Simulation summary

| Formula | Symmetry | System | Theory | Remark | Result |
|---|---|---|---|---|---|
| YbAuSb | - | (10-10) film, about 8 Å thick, with Cu for the outermost Au | DFT-PBEsol | 4f levels left out | ionization energy 4.3 eV |
| anti-ThCr2Si2-type La₂BiO₂ | - | substitutional Nb impurity at the Bi site (NbBi), substitution level 1/5 | vdW-DF-cx | doubtful: it includes the strain energy of another functional's geometry | substitution energy 5.6 eV |
| ScZr₅Ru₄ | P4/mmm, tetragonal | substitutional Na impurity at the Zr site (NaZr) (site 3 of 3), substitution level 1/20 | r²SCAN+SOC | - | density of states within about 0.4 eV of the Fermi level 0.687 states/eV per atom |
| CaSn2S5 | Pmmn | - | r²SCAN+D3(BJ) | - | hole mass (harmonic mean over directions) 0.832 m_e |
| Ba₂MnWO₆ | I4/mmm, tetragonal | substitutional Ta impurity at the W site (TaW), substitution level 1/4 | HISS | not the ground state; doubtful | theoretical widest gap near the Fermi level 1.947 eV |
| CaMg₂Pd₉ | P4/mmm, tetragonal | neutral Ca-on-Pd antisite defect (CaPd) (site 2 of 4), cell size N_atoms = 24 | OFR2 | - | density of states within about 0.4 eV of the Fermi level 0.672 states/eV per atom |
| ordered Pt₃Ge₁.₅Si₀.₅ | C2/m, monoclinic | neutral Ge-on-Pt antisite defect (GePt) (next to 3 Ge, 5 Pt and 2 Si), cell size N_atoms = 30 | r²SCAN+SOC | - | density of states within about 0.4 eV of the Fermi level 0.335 states/eV per atom |
| Mg4MnPd5 | P4/mmm | (110) surface, 6.4 Å film | r²SCAN+rVV10 | not the ground state | surface energy 1.5 J/m² |